{"compound": "TiNF", "space_group": "Pmmn", "system": "temperature: 300, carriers: electrons, doping: 19", "method": "DFT (r2SCAN)", "μe (AMSET, 300 K, second-best axis) [cm2/V·s]": 100, "relative contribution of polar optical phonons to electron scattering in the pure crystal at 300 K [%]": 91, "intrinsic electron–polar-phonon scattering rate at 300 K [per ps]": 25.8, "μn from AMSET at 300 K and 10¹⁹ electrons/cm³ [cm2/V·s]": 63, "electrical conductivity at an electron concentration of 10¹⁹ cm⁻³ and 300 K (AMSET) [S/cm]": 101, "peak n-type thermoelectric power factor S²σ at 300 K along the most favorable axis, from AMSET [μW/(cm K²)]": 25.0}
{"compound": "monoclinic PSe", "space_group": "P2_1/c", "system": "temperature: 300, carriers: electrons, doping: 19", "method": "DFT (r2SCAN)", "μe (AMSET, 300 K, second-best axis) [cm2/V·s]": 26, "relative contribution of polar optical phonons to electron scattering in the pure crystal at 300 K [%]": 90, "intrinsic electron–polar-phonon scattering rate at 300 K [per ps]": 24.3, "μn from AMSET at 300 K and 10¹⁹ electrons/cm³ [cm2/V·s]": 15, "electrical conductivity at an electron concentration of 10¹⁹ cm⁻³ and 300 K (AMSET) [S/cm]": 24, "peak n-type thermoelectric power factor S²σ at 300 K along the most favorable axis, from AMSET [μW/(cm K²)]": 27.7}